First-principles data

At the DFT-PBEsol level, Ca3CSe in Pm-3m shows a calculated band gap of 0.00 eV.

According to DFT (r2SCAN), SnWO5 in Cc (-3% [010] uniaxial strain, lateral dimensions fixed) has a mean distance to the nearest neighbour of 1.873 Å, a shortest distance from Sn to its first shell of neighbours of 1.943 Å and a longest distance from Sn to its first shell of neighbours of 2.223 Å.